1. subsurface nitrogen occupying an interstitial position in Si-terminated TaSi₂(101̄2), N coverage of 1.0 atoms/nm², most favorable site 2.15 to 4.3 Å beneath the surface: rev-vdW-DF2 ν_min(N) (lowest of 3 modes, fixed host) 343 cm⁻¹, median of the three nitrogen vibration frequencies in the rigid-lattice approximation 365 cm⁻¹, vibrational wavenumber of N in the frozen host (highest of its three modes) 691 cm⁻¹
2. activated complex for nitrogen diffusion into the (111) face of rhodium, N coverage 1.8 × 10¹⁴ cm⁻², lowest-energy adsorption site ↔ lowest-energy subsurface site no deeper than 2.15 Å: rev-vdW-DF2 frequency ν of the softer of the two N vibrations perpendicular to the diffusion path, host held fixed 713 cm⁻¹, ν_⊥(N) (higher of two modes perpendicular to the path, fixed host) 713 cm⁻¹
3. activated complex for nitrogen diffusion into the (111) face of iridium, the most weakly bound atom of an adsorbed layer of 10.3 N atoms/nm² (6 per cell), with the others left on the surface, between its most stable site up to 2.15 Å deep and that 2.15 to 4.3 Å deep: rev-vdW-DF2 frequency ν of the softer of the two N vibrations perpendicular to the diffusion path, host held fixed 546 cm⁻¹, ν_⊥(N) (higher of two modes perpendicular to the path, fixed host) 808 cm⁻¹
4. atomic nitrogen adsorbed on the aluminum-terminated (100) surface of RuAl, 4 N adatoms per cell (5.6 nm⁻²), the most weakly bound one in its preferred site while the rest remain adsorbed: rev-vdW-DF2 ν_min(N) (lowest of 3 modes, fixed host) 340 cm⁻¹, median of the three nitrogen vibration frequencies in the rigid-lattice approximation 395 cm⁻¹, vibrational wavenumber of N in the frozen host (highest of its three modes) 836 cm⁻¹
5. subsurface N interstitial at the Si-terminated (112) surface of tetragonal WSi₂, N coverage of 1.2 atoms/nm², most favorable site 2.15 to 4.3 Å beneath the surface: rev-vdW-DF2 ν_min(N) (lowest of 3 modes, fixed host) 469 cm⁻¹, median of the three nitrogen vibration frequencies in the rigid-lattice approximation 614 cm⁻¹, vibrational wavenumber of N in the frozen host (highest of its three modes) 737 cm⁻¹
6. excess nitrogen atom in a-Ti₄₂Si₈N₅₀, in one cell, at the highest saddle of the easiest endless path, with nearby atoms N 1.39, Ti 2.02, Ti 2.02, Ti 2.13, Ti 2.17 Å away: r2SCAN (remark: a learned potential made the glass; no mode is imaginary here, as the unstable one also moves the host) nitrogen vibrational wavenumber in the fixed host (lowest of three modes) 233 cm⁻¹, N local vibrational mode (LVM) frequency (middle of three, fixed host) 533 cm⁻¹, vibrational frequency ν_max of N (highest of 3 modes, fixed host) 827 cm⁻¹
7. activated complex for nitrogen diffusion into the (0001) face of ruthenium, the most weakly bound atom of an adsorbed layer of 5.2 N atoms/nm² (3 per cell), with the others left on the surface, between its most stable site up to 2.15 Å deep and that 2.15 to 4.3 Å deep: rev-vdW-DF2 frequency ν of the softer of the two N vibrations perpendicular to the diffusion path, host held fixed 776 cm⁻¹, ν_⊥(N) (higher of two modes perpendicular to the path, fixed host) 783 cm⁻¹
8. transition state for diffusion of N into the Al-terminated θ-CuAl2(001) surface, between the most stable absorbed states of N at depths ≤ 2.15 Å and 2.15–5 Å, at 1.4 atoms/nm²: rev-vdW-DF2 frequency ν of the softer of the two N vibrations perpendicular to the diffusion path, host held fixed 486 cm⁻¹, ν_⊥(N) (higher of two modes perpendicular to the path, fixed host) 561 cm⁻¹
9. excess nitrogen atom in a-Ta₄N₅, in one cell, at the most stable site, with nearby atoms Ta 2.11, Ta 2.15, Ta 2.17, Ta 2.19, Ta 2.32 Å away: r2SCAN (remark: a most stable site has a host atom moved to another place, and a lower one may have been missed; a learned potential made the glass) nitrogen vibrational wavenumber in the fixed host (lowest of three modes) 370 cm⁻¹, N local vibrational mode (LVM) frequency (middle of three, fixed host) 563 cm⁻¹, vibrational frequency ν_max of N (highest of 3 modes, fixed host) 636 cm⁻¹
10. subsurface N interstitial at the Si-terminated (112) surface of tetragonal MoSi₂, 4.8 N/nm² adlayer (4 per cell), weakest-bound atom placed in its most stable position 2.15 to 4.3 Å beneath the surface, all others adsorbed: rev-vdW-DF2 ν_min(N) (lowest of 3 modes, fixed host) 442 cm⁻¹, median of the three nitrogen vibration frequencies in the rigid-lattice approximation 595 cm⁻¹, vibrational wavenumber of N in the frozen host (highest of its three modes) 739 cm⁻¹
11. atomic nitrogen adsorbed on the aluminum-terminated (110) surface of Al₃Ta, nitrogen in the energetically favored site, area density 1.4 nm⁻²: rev-vdW-DF2 ν_min(N) (lowest of 3 modes, fixed host) 425 cm⁻¹, median of the three nitrogen vibration frequencies in the rigid-lattice approximation 467 cm⁻¹, vibrational wavenumber of N in the frozen host (highest of its three modes) 652 cm⁻¹